At the r2SCAN level, an H atom (neighbours Ga at 1.61 Å (which has 4 O), Ga at 2.03 Å (5 O); nearest O at 2.56 and 2.56 Å) at an O vacancy holding one H (charge -1; as H on metal; the missing O was bonded to 3 Ga; nearest metals Ga at 1.9 Å, Ga at 2.0 Å, Ga at 2.6 Å, Ga at 3.2 Å and Ga at 3.4 Å) in amorphous indium-gallium oxide (1:5 In:Ga) (remark: such values missed their lab check, which had only other elements; a learned potential made the glass; metals trap two of the electrons, and in HSE06 such forms are almost never as stable as charge +1) shows a C_Q (e²qQ/h) of ²H of 0.080 MHz and a ηQ of 0.08.
At the RPBE//rev-vdW-DF2 level, atomic N adsorbed on Co/Si-terminated CoSi(100) precovered with 9.4 SiCl per nm² (1.17 nm² cell) (remark: the same calculation in rev-vdW-DF2 missed its lab check on clean surfaces) shows a formation energy referenced to gas-phase NH3 and H2 of 2.17 eV and an E_ads − E_ads(clean surface), positive if weaker of 0.99 eV.
According to transition-state theory on HSE06-D3(BJ)//r²SCAN+rVV10, H2O adsorbed on a full inhibitor layer of butylphosphonic acid (bound by BuPO3H2 + OH* → PC4H10O3* + H2O; 3.3 per nm²) on amorphous HfO2 surface bearing 6.7 OH groups per nm² (10 Pa gas pressure, 1.19 nm² cell) (remark: r2SCAN+rVV10 missed its lab check on layers' densities and losses; includes a rearrangement of the surface; one patch of a glass that a learned potential made) has a log10 of the equilibrium fractional coverage by the intact molecule at 250 °C, ignoring reactions of -5.8.
According to HSE06 + Boltzmann transport with a constant relaxation time, C14 Os2Y (space group P63/mmc) (r2SCAN lattice parameters and atomic positions) (remark: the same calculation in r2SCAN missed its lab check on Hall coefficients for a constant mean free path; a component's sign depends on the scattering that is assumed) has an ordinary RH at 295 K (H ∥ a, low-field limit, negative if electron-like) of 3.17 ×10⁻¹⁰ m³/C, a RH (ordinary, B → 0, B ∥ c, T = 295 K, negative if electron-like) of -3.13 ×10⁻¹⁰ m³/C and an orientation-averaged normal Hall coefficient at 295 K (low field, negative for n-type conduction) of 1.07 ×10⁻¹⁰ m³/C.
According to r²SCAN ΔSCF, an In atom (with a share of the trapped electrons; neighbours O at 2.08, 2.16 and 2.19 Å; H at 2.24 Å; nearest metal Zn at 2.56 Å; 1.97 Å from the defect) at an O vacancy holding one H (charge -1; as H on metal; the missing O was bonded to 2 In and 2 Zn; nearest metals Zn at 1.8 Å, In at 2.0 Å, Zn at 2.3 Å, In at 2.7 Å and In at 3.7 Å) in amorphous oxide with a metal composition of In:Ga:Zn = 5:1:6 (remark: not checked against measurements; a learned potential made the glass; it may ionize in a larger cell; metals trap two of the electrons, and in HSE06 such forms are almost never as stable as charge +1; without the cell's charged background, about 0.2 eV higher per unit of positive charge) has an In 3d XPS binding energy shift vs. the mean over In atoms in the defect-free film of -0.71 eV.
At the ωB97M-V//ωB97X-D3(BJ) level, the gas-phase dissociation Ga(CH2Ph)Cl2⁻ → GaCl2 + CH2Ph⁻ (remark: not checked against measurements) shows a dissociation energy at 0 K of 3.19 eV.
According to HSE06 on r²SCAN geometries, 4H-SiC (P63mc) with a substitutional Bi concentration of 1.3×10²¹/cm³ (2.78% of C lattice sites) (periodic supercell, dopant charge state q = 0, h site next to 4 Si, undoped r2SCAN cell parameters, site point group 3m, SOC not included) (remark: not checked against measurements; another form is close in energy, and other methods may prefer it; the band is ill-defined, so it's taken as rigid; dopant states pin the Fermi level, so the carrier count is an estimate) has an electron Fermi energy referenced to the conduction band edge of 0.356 eV.
At the harmonic transition-state theory on rev-vdW-DF2 level, the elementary step SiF2I* + * → SiFI* + F* on NiSi2(111) with Si termination (remark: this method missed its lab check on barriers) shows a log10 k_fwd (s⁻¹) at 200 °C of 2.5, a log10 k_fwd (s⁻¹) at 300 °C of 4.3, a log10 k_fwd (s⁻¹) at 400 °C of 5.5 and a log10 of the reverse reaction rate per site in s⁻¹ at unit coverages and 300 °C of 5.2.
According to LAK on r²SCAN geometries, an O atom (bonded to 3 In and 1 Zn at 1.98 to 2.44 Å) in amorphous oxide with a metal composition of In:Ga:Zn = 3:1:1 (quenched structure 3, no defects) (remark: such values missed their lab check; a learned potential made the glass) has a ¹⁷O C_Q of 1.64 MHz.
At the HSE06-D3(BJ)//r²SCAN+rVV10 level, the reaction Hf* + 4 F* + Hhfac(g) → HfF3(hfac)(g) + HF(g) at the added Hf atom (originally bonded to 6 F) on (100) HfF4 with one additional HfF4 unit (surface unit cell of 1.52 nm²) (remark: r2SCAN+rVV10 missed its lab check on which materials etch) shows an overall reaction energy per atom removed of 1.58 eV.
According to PBEsol, Co migration by the interstitial mechanism in zinc-blende SiGe (space group F-43m) (an ordered alloy, path: the lowest for long-range travel, charge +1) (remark: not checked against measurements) has a barrier height for migration of 0.49 eV.
According to PBEsol, rutile TiO2 with 1 Ti replaced by Al and 1 O by F in a supercell of 8 formula units (lowest-energy arrangement considered, (101) film with in-plane lattice parameters fixed to those of RuO2, SG P1) (remark: not checked against measurements; for one orientation of the dopants) has a strain energy relative to the unstrained cell of 12.6 meV per formula unit, a ½(σ11 + σ22) in the film plane (positive when tensile) of -4.3 GPa, an imposed in-plane lattice strain via the basal cell edge (+ = tensile) of -2.54 % and an in-plane strain imposed via lattice parameter c (positive = tensile) of 5.42 %.
At the r²SCAN+rVV10 level, the reaction Al* + 3 F* + Sn(acac)2(g) → Al vacancy + AlF2(acac)(g) + SnF(acac)(g) at a top Al atom (originally bonded to 5 F) on glassy AlF3 (surface unit cell of 1.39 nm²) (remark: this method missed its lab check on which materials etch; one site of one small amorphous model) shows an overall reaction energy per atom removed of 2.97 eV.
According to HSE06 + transition-state theory with r²SCAN prefactors, amorphous Ga2O3 containing an H_i defect (180-atom supercell, sample 5) (remark: a learned potential made the glass; the activation energy is too high, to judge by measurements) has a log10(D [cm²/s]) (q = +1, T = 100 °C) of -19.9, a log10(D [cm²/s]) (q = +1, T = 200 °C) of -16.0, a log10(D [cm²/s]) (q = +1, T = 300 °C) of -13.4 and a log10(D [cm²/s]) (q = +1, T = 400 °C) of -11.6.
At the HSE06 on r²SCAN geometries level, an In atom (bonded to 6 O; to 5 O without the defect; 3.82 Å from the defect) at an O vacancy (charge 0; the missing O was bonded to 1 Ga and 3 Zn; nearest metals Zn at 1.4 Å, Zn at 1.6 Å, Zn at 2.0 Å, Ga at 2.5 Å and Zn at 2.9 Å) in amorphous oxide with a metal composition of In:Ga:Zn = 1:3:6 (remark: such values missed their lab check, which had only other elements; a learned potential made the glass) shows a ¹¹⁵In nuclear quadrupole coupling constant (C_Q) of 220 MHz.
According to transition-state theory on HSE06-D3(BJ)//r²SCAN+rVV10, bis(ethylbenzene)molybdenum adsorbed on H-capped silicon (100)-(2×1) surface, one H on each atom of the dimers (10 Pa gas pressure, 1.18 nm² cell) (remark: not checked against measurements; a structure isn't fully relaxed; an electron probably moves on adsorption; crowded by its periodic images) has a log10 of the equilibrium fractional coverage by the intact molecule at 250 °C, ignoring reactions of -6.1.
At the rev-vdW-DF2 level, the reaction AlCpCl2* → AlCpCl* + Cl* on Al-terminated RuAl(100) (remark: this method missed its lab check; the top lies below the separated reactants or products) shows a transition-state energy relative to the adsorbed reactant of 0.41 eV and a transition-state energy relative to the gas-phase reactant of -2.04 eV.
According to r²SCAN+rVV10, Pt(MeCp)Me3 adsorbed on bare TiN(111), ending in Ti (associative (non-dissociative) adsorption at 1.08 nm⁻²) (remark: partly dissociated, with a bond stretched by over 18%; the slab's magnetism is unchecked; the slab's magnetism is probably much exaggerated; at best metastable, as a reacted form is lower in r2SCAN+rVV10) has an E_def(surface) of 0.22 eV, a ΔE_def of the adsorbate of 5.75 eV, an interaction term of the adsorption energy, with adsorbate and surface in their deformed geometries of -8.77 eV and a nonlocal dispersion component of E_ads of -0.76 eV.
According to r²SCAN+rVV10, the 180° domain wall on (100) in polar orthorhombic (Pca21) Hf0.5Zr0.5O2 (with the tetragonal pattern reversed and the polar layers in register, cations ordered in planes that alternate along c) has a mean Hf bond length inside a domain of 2.144 angstrom, a mean Zr bond length inside a domain of 2.160 angstrom, a mean bond length dav of Hf in the domain-wall layer of 2.154 angstrom, a mean bond length dav of Zr in the domain-wall layer of 2.172 angstrom, an average Hf bond length at the saddle point of domain-wall motion of 2.135 angstrom and an average Zr bond length at the saddle point of domain-wall motion of 2.171 angstrom.
At the r2SCAN level, an O atom (bonded to 3 Ga; 3.72 Å from the defect) at an O vacancy holding two H (charge +2; as one H on metal and a hydroxyl; the missing O was bonded to 2 Ga and 1 Zn; nearest metals Ga at 1.7 Å, Zn at 1.9 Å, Ga at 2.5 Å, Ga at 3.1 Å and In at 3.5 Å) in amorphous oxide with a metal composition of In:Ga:Zn = 1:3:2 (remark: not checked against measurements; a learned potential made the glass; without the cell's charged background, about 0.2 eV higher per unit of positive charge; with the core hole its sign may differ) shows an initial-state O 1s core-level shift (CLS) from the mean O binding energy in the defect-free film of 0.49 eV and an initial-state contribution to the O 1s binding energy shift, referenced to the same atom with no defect present of 0.00 eV.
At the ωB97M-V/SMD//B3LYP-D4 with 12 explicit outer waters and a learned potential's vibrations level, the aqueous conversion of [VO2(C3H2O4)(H2O)]⁻ (trigonal bipyramidal, singlet, ligand bound by 2 carboxyl O) to [VO2(C3H3O4)(OH)]⁻ (tetrahedral, singlet, ligand bound by 1 carboxyl O, protonated at carboxyl O) (balanced by liquid water; ligand, in any protonation state: malonate) (remark: not checked against measurements; unsure by about 10 kJ/mol) shows a standard Gibbs free energy change at 25 °C of 38.0 kJ mol⁻¹.
At the harmonic transition-state theory on r²SCAN+rVV10//rev-vdW-DF2 level, the reaction HMe-amd* → Me-amd* + H* on Al/Co-terminated CoAl(110) (HMe-amd: N,N'-dimethylacetamidine, Me-amd: N,N'-dimethylacetamidinate) (remark: the same calculation in rev-vdW-DF2 missed its lab check on barriers; the slab's lower magnetic state isn't used) shows a log10 k_fwd (s⁻¹) at 200 °C of 7.8, a log10 k_fwd (s⁻¹) at 300 °C of 8.9, a log10 k_fwd (s⁻¹) at 400 °C of 9.7, a log10 of the reverse reaction rate per site in s⁻¹ at unit coverages and 300 °C of 0.7 and a log10 of the reactive uptake coefficient per gas-surface collision at T = 300 °C of 0.0.
According to LDA, polar orthorhombic (Pca21) HfO2 with Al on 6.25% of the cation sites and compensating vacancies on 1.56% of the O sites, with the dopants filling adjacent cation planes in turn, normal to the polar phase's c axis (stress-free, Hf30Al2O63 cell, uniform polarization reversal with the polar and spacer layers swapping roles) (remark: not checked against measurements) has an energy of the switched state referenced to the as-built state, dopants staying on the same sites of 29.5 meV per formula unit and a Ps = ΔP/2 along the c axis of 50.9 μC/cm2.
At the detailed balance with unit sticking on rev-vdW-DF2 level, MoO2Br adsorbed on the Mo(321) surface (remark: this method missed its lab check on binding energies; some starts fell apart, so it may be short-lived) shows a log10 of the desorption rate constant in s⁻¹ at 200 °C of -53.3, a log10 of the desorption rate constant in s⁻¹ at 300 °C of -40.7 and a log10 of the desorption rate constant in s⁻¹ at 400 °C of -31.9.
According to scalar-relativistic ωB97M-V, an isolated system of one neutral silicon atom and one neutral tellurium atom (lowest-lying state found, measured from the free-atom dissociation limit) (remark: not checked against measurements) has an interatomic potential at 1.2 Å of 55.54 eV, an interatomic potential at 1.3 Å of 37.02 eV, an interatomic potential at 1.4 Å of 23.80 eV, an interatomic potential at 1.5 Å of 14.29 eV, an interatomic potential at 1.6 Å of 7.544 eV and an interatomic potential at 1.8 Å of -0.294 eV.
At the r²SCAN+rVV10 level, Ti(OMe)4 adsorbed on hydroxylated α-Al2O3(0001), with 15.3 bridging OH per nm² (associative (non-dissociative) adsorption at 0.73 nm⁻²) shows an E_def(surface) of 0.39 eV, a ΔE_def of the adsorbate of 0.68 eV, an interaction term of the adsorption energy, with adsorbate and surface in their deformed geometries of -2.48 eV and a nonlocal dispersion component of E_ads of -0.57 eV.
According to RPBE, N diffusion in bulk Rh (remark: the same calculation in r2SCAN missed its lab check) has a migration barrier of the interstitial N of 1.13 eV.
According to ωB97M-V//ωB97X-D3(BJ), gaseous SiCl3(NEtMe) (name: trichloro(ethylmethylamino)silane) has a cation relaxation energy (E_relaxed − E_neutral geometry) of -0.56 eV.
According to rev-vdW-DF2, SiH3OC(CH3)(CHC(CH3)(O)) adsorbed on Sc/Si-terminated ScSi(010) (axes c < a < b) (remark: the program warned about an electronic state; a lower, chelated state may have been missed) has a change in zero-point energy upon adsorption of -0.1 eV, a net QTAIM charge on the adsorbate of -2.10 e, an adsorption-induced work function change at a coverage of one adsorbate per 1.16 nm² of 0.57 eV and an upper end of the adsorbate's harmonic vibrational spectrum of 3063 cm^-1.
According to r2SCAN, carbon at the Σ5 (310)[001] symmetric tilt grain boundary in bcc niobium (lowest-energy interstitial site, one solute atom per 0.86 nm²) (remark: this method missed its lab check; the two sides sheared, so it depends on the coverage) has a solute binding energy relative to an interstitial site in bulk Nb, negative if bound of -1.08 eV.
At the TASK on r²SCAN geometries level, rhombohedral InGaZnO4 (R3m) with Sb substituting for 25% of the Zn (3.1×10²¹ dopants per cm³) (crystalline, Ga and Zn in distinct layers, ordered neutral dopants, lattice constants fixed at pristine r2SCAN values, dopant site symmetry m, SOC neglected) (remark: not checked against measurements; its carriers are neither clearly free nor bound; the valence band edge is ill-defined) shows an energy of the lowest VBM-derived level in the doped crystal relative to the undoped VBM of -0.902 eV, a spectral weight carried by the lowest component of the split valence band maximum of 7 %, a dopant-induced energy shift of the second-lowest-lying state split from the valence-band edge of -0.469 eV and a weight of the second-lowest split VBM level in the spectral function of 49 %.
According to transition-state theory with Eckart tunneling on PBE0-D3(BJ)//ωB97X-D3(BJ), the gas-phase ligand exchange ReF6 + Al(CH3)3 → Re(CH3)F5 + Al(CH3)2F (remark: not checked against measurements; strong spin-orbit coupling is left out) has a log₁₀ of the second-order rate constant (cm³ molecule⁻¹ s⁻¹) in the infinite-pressure limit at 100 °C of -18.1, a log₁₀ of the second-order rate constant (cm³ molecule⁻¹ s⁻¹) in the infinite-pressure limit at 200 °C of -17.4, a log₁₀ of the second-order rate constant (cm³ molecule⁻¹ s⁻¹) in the infinite-pressure limit at 300 °C of -16.9 and a log₁₀ of the second-order rate constant (cm³ molecule⁻¹ s⁻¹) in the infinite-pressure limit at 400 °C of -16.6.